Simulation summary

YGaN2 (space group P-4m2), +1.5% biaxial strain in the (110) plane | GGA-PBEsol | lattice constant a 3.447 Å | lattice constant c 4.905 Å | density 5.323 g/cm³ | mean distance to the nearest neighbour 2.070 Å | shortest distance from Ga to its first shell of neighbours 2.021 Å | longest distance from Ga to its first shell of neighbours 2.021 Å